First-principles data

Formula, System, Theory, Remark, Nuclear quadrupole coupling constant C_Q of ¹⁷O [MHz], EFG asymmetry parameter η
"InGaZnO₄ (amorphous, quench rate = 270 K/ps)", "O atom (bonded to 2 In, 1 Ga and 1 Zn; 3.95 Å from the defect) at an O vacancy holding two H (charge 0; as two H on metals; the missing O was bonded to 3 Zn; nearest metals Zn at 1.6 Å, Zn at 2.1 Å, Zn at 2.3 Å, Zn at 3.1 Å and In at 3.7 Å)", r2SCAN, such values missed their lab check; a learned potential made the glass, -3.09, 0.76